DFT results

When the reaction CHO2* → H* + CO2 at a full inhibitor layer of HCOOH (bound by HCOOH → CHO2* + ½ H2; 7.2 per nm²) on bare molybdenum(110) (1.54 nm² surface unit cell) is calculated with r²SCAN+rVV10 (remark: this method missed its lab check on layers' densities and losses), the reaction energy to the adsorbed products is 0.63 eV, the reaction energy to the separated products is 2.00 eV and the gaseous product desorption energy is 1.36 eV.
When polar Pca2₁ Hf₀.₅Zr₀.₅O₂ containing Gd on 6.25% of cation sites together with compensating O-site vacancies on 1.56% of O sites (single-domain (111) epitaxial film at -1% in-plane biaxial strain, single Hf₁₅Zr₁₅Gd₂O₆₃ SQS, 1 ∥ long axis, 3 ∥ polarization defined relative to the fluorite phase) is calculated with r²SCAN+rVV10 (remark: not checked against measurements), the effective piezoelectric coefficient d33,f of a clamped film along the film normal is -3.04 pm/V.